DFT results

K2 O2 Pt1 (No. 71) by r²SCAN -> K 3p orbital occupancy per atom 5.9, band center ε_3p − E_VBM of occupied K states -14.38 eV, Pt 5d orbital occupancy per atom 8.4, band center ε_5d − E_VBM of occupied Pt states -2.71 eV, O 2p orbital occupancy per atom 5.1, band center ε_2p − E_VBM of occupied O states -3.71 eV